Q: What does SevenNet-l3i5 (machine-learned potential) give for BaSr2Zr2Nb2O12 [R3m, #160] (remark: doubtful: the cell and its end members may not have kept one structure)?
A: The energy of mixing from Sr3Zr2Nb2O12 and Ba3Zr2Nb2O12 in the R-3m structure is -1.860 meV/atom.

Task: estimate the r2SCAN meta-GGA result for Cs2PbGeBr6 [Fm-3m, #225].
Answer: calculated band gap 1.19 eV

Task: estimate the HSE06 hybrid DFT result for a boron atom occupying a silicon lattice site in Ge3Si3N8 [R3, #146] (1-in-6 replacement).
Answer: calculated widest gap near the Fermi level 3.935 eV, calculated gap between filled and empty levels 0.000 eV, net spin moment of the cell 1 μB and largest spin moment on one atom 0.113 μB

Q: What does DFT (PBEsol) give for the neutral oxygen vacancy (next to 2 Mn and 1 Zn) in Zn2Mn3O8 [P63mc, #186] (supercell size: 26 atoms) (remark: doubtful: the moment doesn't fit the electron count, so bands are partly filled on this k-mesh)?
A: The net spin moment of the cell is 18.76 μB and the largest spin moment on one atom is 2.723 μB.